Calculated properties

Crystal & System & Method & Remark & O 1s XPS binding energy referred to the vacuum level of the surface before adsorption and calibrated to a single measured peak [eV] & E_B(O 1s) − E_B(substrate O 1s) [eV] & Initial-state component of the O 1s binding energy shift with respect to the substrate line [eV] & ΔBE_final(O 1s) vs. substrate peak [eV] \\
\hline
amorphous SiO2 with 4.1 OH per nm² & surface O atom (bonded to Si, and to Sn of the adsorbate; 0.4 Å below the adsorbate-free surface's top heavy atom) beside reacted Sn(NMe2)4 (turned into C8H25N4Sn (with H from the slab, on O)), coverage 0.69 per nm² & r2SCAN ΔSCF on r2SCAN+rVV10 geometries & its lab check passed, but had no case like this; one small patch, and a learned potential made the glass; the surface is metastable, as it has a lower form; other products may be lower & 536.38 & -1.83 & -1.10 & -0.73 \\